Computed values

| Formula | Space group | Method | Net moment [μB per atom] |
|---|---|---|---|
| lead gallium fluoride (PbGaF7) | P2_1/c | r2SCAN+rVV10 | 0.00 |
| cubic BaSnO3 | Pm-3m | r²SCAN | 0.00 |